Simulation summary

Al<sub>2</sub>O<sub>3</sub>/Ge(001) interface with a nearby oxygen vacancy, 0.4 Å into the amorphous Al2O3 from interface 1, the upper (001) face of Ge against Al2O3
functional: TASK
remark: one site in one model; a metastable level in HSE06; includes a wider rearrangement of the stack; the carrier is trapped on other atoms nearby; its rebonding leaves an atom further out short of a bond; the same calculation in HSE06 missed its lab check
transition level above valence band of Ge (-1/-2): 0.48 eV